Calculated properties

Within perturbation theory (r2SCAN), Zn<sub>4</sub>CsP<sub>3</sub> (#123) is found to have an ε<sub>inf</sub> specified in the AMSET settings of 8.7.

MgBaO<sub>2</sub> (#152) was studied in perturbation theory (r2SCAN), where its ε<sub>inf</sub> specified in the AMSET settings equals 3.4.

Cd2Sn2AsP3 (C2) was studied in perturbation theory (r2SCAN), where its ε<sub>inf</sub> specified in the AMSET settings equals 11.5.

Au<sub>4</sub>GeO<sub>4</sub> (#86) was studied in perturbation theory (r2SCAN), where its ε<sub>inf</sub> specified in the AMSET settings equals 7.0.

Within perturbation theory (r2SCAN), HfTeSe<sub>4</sub> (#10) is found to have an ε<sub>inf</sub> specified in the AMSET settings of 13.5.

Within perturbation theory (r2SCAN), GaSr<sub>2</sub>GeP (#11) is found to have an ε<sub>inf</sub> specified in the AMSET settings of 13.3.

AgBaP (#194) was studied in perturbation theory (r2SCAN), where its ε<sub>inf</sub> specified in the AMSET settings equals 10.8.

Within perturbation theory (r2SCAN), lithium zinc thiophosphate (LiZnPS<sub>4</sub>) (#82) is found to have an ε<sub>inf</sub> specified in the AMSET settings of 4.6.

Within perturbation theory (r2SCAN), RhSbSe (#198) is found to have an ε<sub>inf</sub> specified in the AMSET settings of 19.7.

Within perturbation theory (r2SCAN), GeSiO<sub>3</sub> (#148) is found to have an ε<sub>inf</sub> specified in the AMSET settings of 3.8.

Within perturbation theory (r2SCAN), HgMg<sub>2</sub>S<sub>3</sub> (#43) is found to have an ε<sub>inf</sub> specified in the AMSET settings of 4.9.

Within perturbation theory (r2SCAN), In2AlSb3 (I-4m2) is found to have an ε<sub>inf</sub> specified in the AMSET settings of 12.8.

Within perturbation theory (r2SCAN), stannite copper zinc silicon sulfide (#121) is found to have an ε<sub>inf</sub> specified in the AMSET settings of 6.8.

Ag2SnSe2S (Cmc21) was studied in perturbation theory (r2SCAN), where its ε<sub>inf</sub> specified in the AMSET settings equals 9.4.

Pd<sub>2</sub>BiLiO<sub>4</sub> (#129) was studied in perturbation theory (r2SCAN), where its ε<sub>inf</sub> specified in the AMSET settings equals 8.4.

chalcopyrite BeGeP<sub>2</sub> was studied in perturbation theory (r2SCAN), where its ε<sub>inf</sub> specified in the AMSET settings equals 9.6.

Within perturbation theory (r2SCAN), Th<sub>3</sub>PN<sub>3</sub> (#160) (temperature: 600, bands: hse06, carriers: holes, doping: 19) is found to have an ε<sub>inf</sub> specified in the AMSET settings of 9.3.

CdAg<sub>2</sub>GeS<sub>4</sub> (#31) was studied in perturbation theory (r2SCAN), where its ε<sub>inf</sub> specified in the AMSET settings equals 6.3.

Within perturbation theory (r2SCAN), HgCu<sub>2</sub>SiTe<sub>3</sub>S (#8) is found to have an ε<sub>inf</sub> specified in the AMSET settings of 12.4.

K2ZnSnTe4 (I-42m) was studied in perturbation theory (r2SCAN), where its ε<sub>inf</sub> specified in the AMSET settings equals 7.3.

Within perturbation theory (r2SCAN), kesterite ZnAg<sub>2</sub>GeS<sub>4</sub> (#82) (temperature: 900, bands: hse06, carriers: electrons, doping: 19) is found to have an ε<sub>inf</sub> specified in the AMSET settings of 6.5.

stannite InZn<sub>2</sub>CuSe<sub>4</sub> (temperature: 600, bands: hse06, carriers: holes, doping: 19) was studied in perturbation theory (r2SCAN), where its ε<sub>inf</sub> specified in the AMSET settings equals 8.1.

ordered MgTe<sub>0.75</sub>Se<sub>0.25</sub> (#115) was studied in perturbation theory (r2SCAN), where its ε<sub>inf</sub> specified in the AMSET settings equals 4.8.

HgGeN2 (Pna21) was studied in perturbation theory (r2SCAN), where its ε<sub>inf</sub> specified in the AMSET settings equals 8.5.

Zn<sub>2</sub>CaO<sub>3</sub> (#36) was studied in perturbation theory (r2SCAN), where its ε<sub>inf</sub> specified in the AMSET settings equals 3.7.

Ga2SnTe (I-42d) was studied in perturbation theory (r2SCAN), where its ε<sub>inf</sub> specified in the AMSET settings equals 16.2.

Within perturbation theory (r2SCAN), kochkarite (Bi<sub>4</sub>PbTe<sub>7</sub>) is found to have an ε<sub>inf</sub> specified in the AMSET settings of 24.2.

Cd<sub>3</sub>Te<sub>2</sub>S (#156) was studied in perturbation theory (r2SCAN), where its ε<sub>inf</sub> specified in the AMSET settings equals 7.1.

Ga4Sb3As (P-43m) was studied in perturbation theory (r2SCAN), where its ε<sub>inf</sub> specified in the AMSET settings equals 15.0.

Within perturbation theory (r2SCAN), ScBiO<sub>4</sub> (#13) is found to have an ε<sub>inf</sub> specified in the AMSET settings of 5.4.

ordered Mg<sub>0.5</sub>Zn<sub>0.5</sub>S (#115) was studied in perturbation theory (r2SCAN), where its ε<sub>inf</sub> specified in the AMSET settings equals 4.5.

Within perturbation theory (r2SCAN), Mg<sub>3</sub>K<sub>2</sub>SiP<sub>4</sub> (#72) (temperature: 900, bands: hse06, carriers: holes, doping: 19) is found to have an ε<sub>inf</sub> specified in the AMSET settings of 5.5.